Simulation summary

Formula  Symmetry  System  Method  Result  expt.
LuCoC2  Amm2  +0.75% shear strain between [001] and [010]  PBEsol  minimum optical phonon frequency ω_min at the Γ point (imaginary modes negative) 176.1 cm^-1  -
Sc1 Sn2 Zr3  P-4m2, no. 115  -  PBEsol  minimum optical phonon frequency ω_min at the Γ point (imaginary modes negative) 75.99 cm^-1; basal-plane resistivity due to electron-phonon scattering at room temperature 49.71 μΩ cm; c-axis electron-phonon resistivity at room temperature 136.7 μΩ cm; electron-phonon coupling constant λ 0.506; conduction-electron mean free path at room temperature 2.870 nm  -
Sc2Ge  P-3m1  -  r2SCAN+D3(BJ)  minimum optical phonon frequency ω_min at the Γ point (imaginary modes negative) 179.9 cm^-1  -
AuGeAs2  C2/m  -  r²SCAN  minimum optical phonon frequency ω_min at the Γ point (imaginary modes negative) 47.49 cm^-1  -
Cu1 Ni2 Ta1  I-4m2, no. 119  -  SevenNet-l3i5 (machine-learned potential)  minimum optical phonon frequency ω_min at the Γ point (imaginary modes negative) 138.1 cm^-1  -
Bi1 F1 O2 Pb1  P2_1/m, no. 11  -1.5% axial strain in the [001] direction  r²SCAN  minimum optical phonon frequency ω_min at the Γ point (imaginary modes negative) 49.94 cm^-1; mean clamped-ion dielectric constant 4.634; static refractive index n(0) averaged over directions 2.153  -
Ga1 In1 S2 Se1  Cmc2_1, no. 36  -  r2SCAN+D3(BJ)  minimum optical phonon frequency ω_min at the Γ point (imaginary modes negative) 39.48 cm^-1  -
BaCaBeSb2  Cmc21  -1.6% biaxial strain in the (100) plane  r²SCAN  minimum optical phonon frequency ω_min at the Γ point (imaginary modes negative) 55.14 cm^-1  -
B2 Co2 Ta1  I4/mmm, no. 139  -2.25% biaxial strain parallel to (110)  PBEsol  minimum optical phonon frequency ω_min at the Γ point (imaginary modes negative) 164.3 cm^-1  -
Cu2 In4 P1 Sb1 Te4  C222, no. 21  -  PBEsol  minimum optical phonon frequency ω_min at the Γ point (imaginary modes negative) 40.53 cm^-1  -
Au1 Cu1 Y2  Fm-3m, no. 225  -  r²SCAN  minimum optical phonon frequency ω_min at the Γ point (imaginary modes negative) 60.01 cm^-1  -
Li2 Na2 O4 Zr1  C2/m, no. 12  -  MACE-MPA-0 (machine-learned potential)  minimum optical phonon frequency ω_min at the Γ point (imaginary modes negative) 121.3 cm^-1  -
Pt1 Rh1 Ta1  P6_3/mmc, no. 194  fixed TaRhCo cell  r²SCAN  minimum optical phonon frequency ω_min at the Γ point (imaginary modes negative) 82.30 cm^-1  -
Nb1 P2  C2/m, no. 12  -  PET-OMAD-S (machine-learned potential)  minimum optical phonon frequency ω_min at the Γ point (imaginary modes negative) 158.5 cm^-1  -
F6 Ge4 S1  R3, no. 146  -  SevenNet-l3i5+D3(BJ) (machine-learned potential)  minimum optical phonon frequency ω_min at the Γ point (imaginary modes negative) 69.88 cm^-1  -
Mo1 Ni1 Pt1 W1  Pmmm, no. 47  -  PBEsol  minimum optical phonon frequency ω_min at the Γ point (imaginary modes negative) 112.6 cm^-1; electron-phonon coupling constant λ 0.607; conduction-electron mean free path at room temperature 4.710 nm  -
Al3 Ga1 Nb2  R-3m, no. 166  -  HSE06  minimum optical phonon frequency ω_min at the Γ point (imaginary modes negative) 93.70 cm^-1  -
LiZn2AlO4  I-42m  -  PET-MAD-S 1.6 (machine-learned potential)  minimum optical phonon frequency ω_min at the Γ point (imaginary modes negative) 163.4 cm^-1; average lattice thermal conductivity at room temperature 25.12 W m-1 K-1; lattice contribution to the thermal conductivity normal to the c axis at room temperature 25.29 W m-1 K-1; κL along the c axis at room temperature 24.78 W m-1 K-1; average lattice thermal conductivity of the isotopically pure crystal at room temperature 27.52 W m-1 K-1  -
Ca1 La2 Zn1  P4/mmm, no. 123  -  PBEsol  minimum optical phonon frequency ω_min at the Γ point (imaginary modes negative) 74.90 cm^-1; basal-plane resistivity due to electron-phonon scattering at room temperature 78.72 μΩ cm; c-axis electron-phonon resistivity at room temperature 68.58 μΩ cm; electron-phonon coupling constant λ 0.580; conduction-electron mean free path at room temperature 2.765 nm  -
Cd3 Nb1  Pm-3m, no. 221  -  r²SCAN  minimum optical phonon frequency ω_min at the Γ point (imaginary modes negative) 106.3 cm^-1  -
V4CoAg  P4/mmm  -  PBEsol  minimum optical phonon frequency ω_min at the Γ point (imaginary modes negative) 64.55 cm^-1  -
chalcopyrite CuGaSe2  -  +1% biaxial strain parallel to (100)  optB88-vdW  minimum optical phonon frequency ω_min at the Γ point (imaginary modes negative) 52.04 cm^-1  -
TaPt2S3Se3  P3m1  -  r2SCAN+D3(BJ)  minimum optical phonon frequency ω_min at the Γ point (imaginary modes negative) 22.00 cm^-1  -
Ac4Se3STe2  Cm  +0.5% uniaxial strain along [010]  PBEsol  minimum optical phonon frequency ω_min at the Γ point (imaginary modes negative) 39.17 cm^-1  -
Mg2 O3 Zn1  Immm, no. 71  -  r2SCAN+D3(BJ)  minimum optical phonon frequency ω_min at the Γ point (imaginary modes negative) 167.6 cm^-1; mean clamped-ion dielectric constant 3.491; static refractive index n(0) averaged over directions 1.868  -
Mo3 Nb2 Ta1  P4/mmm, no. 123  -  HSE06  minimum optical phonon frequency ω_min at the Γ point (imaginary modes negative) 66.24 cm^-1  -
Ni2CuAl  I4/mmm  +0.5% biaxial strain in the (001) plane  r²SCAN  minimum optical phonon frequency ω_min at the Γ point (imaginary modes negative) 197.9 cm^-1  -
Ga1 K1 S1 Se1  C2/m, no. 12  -  rVV10  minimum optical phonon frequency ω_min at the Γ point (imaginary modes negative) -55.86 cm^-1  -
Ga3 La1 Ni1  I-4m2, no. 119  -  PBEsol  minimum optical phonon frequency ω_min at the Γ point (imaginary modes negative) 25.85 cm^-1  -
Al2 Mg1 O4  Imma, no. 74  -  PBEsol  minimum optical phonon frequency ω_min at the Γ point (imaginary modes negative) 225.6 cm^-1; average lattice thermal conductivity at room temperature 43.36 W m-1 K-1; average lattice thermal conductivity of the isotopically pure crystal at room temperature 44.10 W m-1 K-1  Al2 Mg1 O4 (spinel, Fd-3m): thermal conductivity 0.15 W/(cm K) (single crystal, 298 K)
TiRuAl2  F-43m  at 4 GPa  B1WC  minimum optical phonon frequency ω_min at the Γ point (imaginary modes negative) 210.2 cm^-1  -
Ni1 Ti1 Zr2  P4/mmm, no. 123  -  PET-OMat-S (machine-learned potential)  minimum optical phonon frequency ω_min at the Γ point (imaginary modes negative) 113.9 cm^-1  -